crystal; space group; method; remark; energy of mixing ΔE_mix (reference states: Sn3Ge3Se4Te2 and Sn3Ge3S4Te2, both in space group Cm) [meV atom⁻¹]
Sn3Ge3SeS3Te2; Cm; r2SCAN50; doubtful: it includes the strain energy of another functional's geometry; -0.159